{"compound": "atomic oxygen adsorbed on molybdenum (110) with silicon preadsorbed at 16.9 atoms/nm²", "system": "1.12 nm² surface supercell", "method": "rev-vdW-DF2", "remark": "this method missed its lab check on clean surfaces; the surface itself rearranges; the layer rearranges into a higher form than its reference, and a lower one may exist", "formation energy (against H2O(g) and H2(g)) [eV]": -1.06, "change in adsorption energy from the clean surface (positive if weaker) [eV]": 0.77}
{"compound": "monoclinic (P21/c) HfO2 with Gd on 6.25% of the cation sites and compensating vacancies on 1.56% of the O sites", "system": "clamped to the polar phase's (001) plane at -2% biaxial strain, in its own lowest orientation, one quasi-random Hf30Gd2O63 cell", "method": "HSE06 on r2SCAN+rVV10 geometries", "remark": "not checked against measurements; 4f levels left out", "calculated band gap (counting any defect levels) [eV]": 5.41}
{"compound": "gas-phase reaction Hf(CH3O)(MeCp)2(CH3) + HOSiH2OSiH2OH → Hf(OSiH2OSiH2OH)(CH3O)(MeCp)(CH3) + MeCpH", "system": "second reactant: a molecular model of a pair of neighbouring silanols; surface modeled: silica; MeCpH: 1-methylcyclopentadiene", "method": "transition-state theory with Eckart tunneling on PBE0-D3(BJ)//ωB97X-D3(BJ)", "remark": "not checked against measurements; a proton relay through the neighboring OH wasn't searched, and can be far lower", "log10 of the rate constant in cm³ molecule⁻¹ s⁻¹ (100 °C, high-pressure limit)": -20.1, "log10 of the rate constant in cm³ molecule⁻¹ s⁻¹ (200 °C, high-pressure limit)": -19.6, "log10 of the rate constant in cm³ molecule⁻¹ s⁻¹ (300 °C, high-pressure limit)": -19.2, "log10 of the rate constant in cm³ molecule⁻¹ s⁻¹ (400 °C, high-pressure limit)": -18.9}
{"compound": "an O vacancy holding two H in amorphous In-Ga-Zn oxide (In:Ga:Zn = 1:1:4)", "method": "DD-PBE0", "remark": "a learned potential made the glass; not checked against measurements", "standard deviation over sites of the lowest single-hop barrier (charge 0, from two H on metals to one H on metal and a hydroxyl) [eV]": 0.18, "standard deviation over sites of the lowest single-hop barrier (charge 0, H moves among the metals) [eV]": 0.47}
{"compound": "aqueous conversion of [CeCl(H2O)7]²⁺ (dodecahedral, doublet) to [CeCl(H2O)6]²⁺ (capped trigonal prismatic, doublet)", "system": "liquid water as the balancing species", "method": "ωB97M-V/SMD//B3LYP-D4 with no outer waters", "remark": "not checked against measurements", "standard Gibbs energy change at 25 °C [kJ/mol]": 10.6}
{"compound": "O vacancy occupied by a single H atom in amorphous In-Ga-Zn-O (In:Ga:Zn = 1:3:6)", "system": "averaged over sites", "method": "DD-PBE0", "remark": "a learned potential made the glass; not checked against measurements; leaves out levels buried in the valence band, so may be too shallow; some of its traps are shallow in r2SCAN, and may ionise in a larger cell", "filled Kohn-Sham defect level relative to the conduction band minimum (charge -1) [eV]": -2.06}
{"compound": "amorphous In-Ga oxide (In:Ga = 1:2)", "system": "Ga atom (bonded to 4 O; to 5 O without the defect; 3.53 Å from the defect) at an O vacancy (charge 0; the missing O was bonded to 1 In and 2 Ga; nearest metals Ga at 1.6 Å, Ga at 1.8 Å, In at 2.2 Å, Ga at 3.2 Å and Ga at 3.5 Å)", "method": "LAK on r2SCAN geometries", "remark": "such values missed their lab check; a learned potential made the glass", "quadrupole coupling C_Q of ⁷¹Ga [MHz]": -27.3}
{"compound": "MFM capacitor at 0 V (ferroelectric: tetragonal P4mm BaTiO3 (001), both electrodes: Pt (001))", "system": "13 cation planes thick, ending in TiO2, fcc Pt strained to fit the film, abrupt single-domain model", "method": "TASK on r2SCAN+rVV10 geometries", "remark": "the same calculation in r2SCAN+rVV10 missed its lab check; carriers spilled into the film in r2SCAN+rVV10, so barriers and fields reflect a pinned band edge, not the interface; includes any change in the interface's bonding", "change in the electron barrier on polarization switching (pointing away from the electrode minus toward it) [eV]": 0.64}
{"compound": "gaseous Ge(OH)(dmamp)⁺", "system": "doublet, cation of: (1-dimethylamino-2-methyl-2-propoxo)(hydroxo)germanium", "method": "ωB97X-D3(BJ)", "zero-point energy [eV]": 5.901}
{"compound": "CHC adsorbed on Rh(211) with an O precoverage of 5.6 nm⁻²", "system": "1.07 nm² surface supercell", "method": "rev-vdW-DF2", "remark": "this method missed its lab check on clean surfaces; the search may have missed a lower arrangement of the layer", "formation energy (against CH4(g) and H2(g)) [eV]": 2.10, "change in adsorption energy from the clean surface (positive if weaker) [eV]": 0.61}
{"compound": "wurtzite Al0.83Sc0.17N alloyed with La at 8.33% of the cation sites", "system": "zero stress, one Al36Sc8La4N48 special quasirandom structure (SQS)", "method": "r2SCAN+rVV10", "remark": "not checked against measurements", "lattice constant a [Å]": 3.256, "lattice constant c [Å]": 5.090}
{"compound": "gaseous FeBr", "system": "name: iron monobromide", "method": "PBE0-D3(BJ)//ωB97X-D3(BJ)", "remark": "not checked against measurements", "anion vertical detachment energy [eV]": 1.63}